Computed values

low-density amorphous InGaZnO4 (5.24 g/cm³), Ga atom (bonded to 5 O; 3.81 Å from the defect) at an O vacancy holding one H (charge +1; as H on metal; the missing O was bonded to 2 In and 2 Zn; nearest metals In at 2.0 Å, Zn at 2.2 Å, In at 2.2 Å, Zn at 2.3 Å and Ga at 3.4 Å) by r2SCAN (remark: such values missed their lab check; a learned potential made the glass) → ⁷¹Ga NMR quadrupolar coupling parameter C_Q -15.7 MHz, EFG asymmetry parameter η 0.69